At the ωB97X-D3(BJ) level, the homogeneous gas-phase ligand-transfer reaction WOCl<sub>4</sub> + SiH<sub>3</sub>N(CH<sub>3</sub>)<sub>2</sub> → WO(N(CH<sub>3</sub>)<sub>2</sub>)Cl<sub>3</sub> + SiH<sub>3</sub>Cl shows a new W–N bond length in the first product of 1.89 Å, a Mayer bond order between the newly bonded W and N atoms in the first product of 1.34, a Hirshfeld charge of W in the first product of 0.68 e, a Si-Cl distance (new bond, second product) of 2.05 Å, a BO_Mayer(Si–Cl) of the new bond in product 2 of 1.13 and a charge on the silicon centre in the second product by Hirshfeld partitioning of 0.34 e.
At the ωB97X-D3(BJ) level, gaseous W(NtBu)2 (name: bis(tert-butylimido)tungsten) shows a center–ligand internuclear distance R(W–N) of 1.728 Å and a nitrogen–tungsten–nitrogen angle of 113 degrees.
At the ωB97X-D3(BJ) level, WF<sub>6</sub> + HN(CH<sub>3</sub>)<sub>2</sub> → W(N(CH<sub>3</sub>)<sub>2</sub>)F<sub>5</sub> + HF (protonolysis, gas phase) shows a new W–N bond length in the first product of 1.91 Å, a Mayer bond order between the newly bonded W and N atoms in the first product of 1.33, a Hirshfeld charge of W in the first product of 0.89 e, a H-F distance (new bond, second product) of 0.93 Å and a BO_Mayer(H–F) of the new bond in product 2 of 0.97.
According to ωB97X-D3(BJ), the gas-phase protolysis WOCl4 + (CH3)2NNH2 → WO(CH3N(CH3)NH)Cl3 + HCl has a new W–N bond length in the first product of 1.96 Å, a Mayer bond order between the newly bonded W and N atoms in the first product of 1.48, a Hirshfeld charge of W in the first product of 0.64 e, a H-Cl distance (new bond, second product) of 1.28 Å and a BO_Mayer(H–Cl) of the new bond in product 2 of 0.99.
According to PBE0-D3(BJ), gaseous W(NEtMe)6 has a d(W-N), centre to ligand of 2.030 Å, an IAO charge on the central W of 1.62 e and a q<sub>Bader</sub>(W), central atom of 2.74 e.
At the PBE0-D3(BJ) level, gaseous W(NtBu)2(OiPr)2 shows a d(W-N), centre to ligand of 1.748 Å, a d(W-O), centre to ligand of 1.886 Å, an IAO charge on the central W of 1.64 e and a q<sub>Bader</sub>(W), central atom of 2.70 e.
At the ωB97X-D3(BJ) level, the gas-phase reaction WOF<sub>4</sub> + N<sub>2</sub>H<sub>4</sub> → WO(NH<sub>2</sub>NH)F<sub>3</sub> + HF shows a new W–N bond length in the first product of 1.92 Å, a Mayer bond order between the newly bonded W and N atoms in the first product of 1.39, a Hirshfeld charge of W in the first product of 0.85 e, a H-F distance (new bond, second product) of 0.93 Å and a BO_Mayer(H–F) of the new bond in product 2 of 0.97.